When BrCl₂Mn (#71) is calculated with r²SCAN+U, the magnetization M is 0.00 μB/atom.